First-principles data

PBEsol+DMFT gives a niobium dopant on a tungsten site (Nb_W) in double perovskite Ca2MnWO6 (sublattice concentration 1/4) (remark: not the ground state) a largest persistent d-electron local moment in the paramagnet of 4.761 Bohr magnetons and a largest instantaneous d-electron local moment of 4.785 Bohr magnetons.
rVV10 gives a neutral platinum-site vacancy (V_Pt) (site 2 of 2) in trigonal TiPt3Se8 (space group P-3m1, No. 164) (36 atoms/cell) an average DOS within approximately ±0.4 eV of the Fermi level of 0.424 states/eV per atom.
DFT-LDA gives a (010)-oriented orthorhombic Ag5Al surface (space group Cmmm, No. 65) (6.0 Å thin film) an average DOS within approximately ±0.2 eV of the Fermi level of 0.352 states/eV per atom.
r²SCAN gives monoclinic HfTiNb2Co2Si4 (space group Cm, No. 8) a crystallographic density Dx of 7.468 g/cm^3, a mean nearest-neighbour distance of 2.383 Å, an a-axis length of 9.579 Å, a unit-cell parameter b of 3.763 Å, a unit cell dimension c of 9.057 Å and a conventional unit cell angle β of 118.9 °.